{"compound": "ordered In0.8Al0.2Sb", "space_group": "I-4m2", "system": "(100) facet, 6.9 Å thick film", "method": "BEEF-vdW", "CBM depth below vacuum [eV]": 4.59}
{"compound": "InAlS2", "space_group": "Ima2", "system": "(010) surface, 9.0 Å film", "method": "DFT (PBEsol)", "CBM depth below vacuum [eV]": 3.34}
{"compound": "ordered AgIn0.5Ga0.5Te2", "space_group": "I-42m", "system": "(100) facet, 15.7 Å thick film", "method": "DFT (PBEsol)", "CBM depth below vacuum [eV]": 4.09}
{"compound": "cubic barium calcium tungsten oxide", "system": "(110) facet, 11.8 Å thick film", "method": "DFT (PBEsol)", "CBM depth below vacuum [eV]": 2.34}
{"compound": "MgSnAt4", "space_group": "C2/m", "system": "freestanding sheet, thickness 1 layer", "method": "rVV10", "CBM depth below vacuum [eV]": 3.67}
{"compound": "ordered In1.5Ga0.5NAs", "space_group": "Cm", "system": "(010) facet, 7.7 Å thick film", "method": "DFT (r2SCAN)", "CBM depth below vacuum [eV]": 4.30}
{"compound": "CuIrS2", "space_group": "P2_1/m", "system": "(110) facet, 12.2 Å thick film", "method": "hybrid DFT (HSE06)", "CBM depth below vacuum [eV]": 4.17}
{"compound": "VPt2SSe5", "space_group": "Cm", "system": "freestanding sheet, thickness 1 layer", "method": "DFT (LDA)", "remark": "doubtful", "CBM depth below vacuum [eV]": 4.96}
{"compound": "Li2ZnGeO4", "space_group": "Pmn21", "system": "(010) surface, 11.0 Å film", "method": "hybrid DFT (HSE06)", "CBM depth below vacuum [eV]": 2.20}
{"compound": "zircon scandium orthovanadate", "system": "(110) facet, 12.0 Å thick film", "method": "HISS", "CBM depth below vacuum [eV]": 4.70}
{"compound": "K2TlPO4", "space_group": "Imm2", "system": "(100) surface, 8.5 Å film", "method": "hybrid DFT (HSE06)", "CBM depth below vacuum [eV]": 2.61}
{"compound": "MgHg2Te3", "space_group": "Cc", "system": "(010) facet, 6.9 Å thick film", "method": "MS-B86bl", "CBM depth below vacuum [eV]": 3.65}
{"compound": "CaHOF", "space_group": "Pmn2_1", "system": "(100) facet, 8.8 Å thick film", "method": "DFT (PBEsol)", "CBM depth below vacuum [eV]": 1.33}
{"compound": "potassium hexafluoroarsenate(V)", "space_group": "C2/m", "system": "(010) facet, 3.8 Å thick film", "method": "DFT (PBEsol)", "CBM depth below vacuum [eV]": 3.41}
{"compound": "ordered Cd0.8Hg0.2S0.8Se0.2", "space_group": "Imm2", "system": "(010) facet, 4.2 Å thick film", "method": "DFT (r2SCAN)", "CBM depth below vacuum [eV]": 3.84}
{"compound": "Cd3SeTe2", "space_group": "Cc", "system": "(010) facet, 13.5 Å thick film", "method": "DFT (PBEsol)", "CBM depth below vacuum [eV]": 4.24}